Task: estimate the r2SCAN, with a core hole result for Ta2O3F3 (R-3m) (element: Ta).
Answer: mean Ta 4f7/2 binding energy with a core hole 24.93 eV and range of the Ta 4f7/2 binding energies over the sites 0.00 eV